Simulation summary

Crystal	System	Theory	Remark	Heat of solution at saturation [eV]	Change of volume [Å³ per solute atom]	Solute moment [μB]
D019 Mn3Sn	dilute solid solution of nickel	DFT (r2SCAN)	it replaces Mn	0.31	-5.2	0.6